Simulation summary

Q: What does r2SCAN give for interstitial gallium diffusion in bixbyite O3Sc2 (Ia-3) (charge state +3)?
A: The Em (3D) is 1.48 eV.

Q: What does r2SCAN give for a neutral titanium-site vacancy in CN4Ti5 (R-3m) (3a position, fractional coordinates 0, 0, 0, titanium-rich environment)?
A: The energy of formation is 3.14 eV.

Task: estimate the r2SCAN result for the (110) facet of L12 Al3Ti (terminated by half a plane of Al over TiAl).
Answer: Al surface-atom displacement along the outward normal, referenced to the slab center -0.07 Å

Q: What does HSE06 give for Ba on Hf's site next to Lu on Hf's site in monoclinic HfO2 (P21/c) (remark: the host may rearrange around Ba_Hf–Lu_Hf(0); the host may rearrange around Ba_Hf(0))?
A: The association energy (neutral pair from neutral constituents, isolated defects minus complex) is 0.66 eV.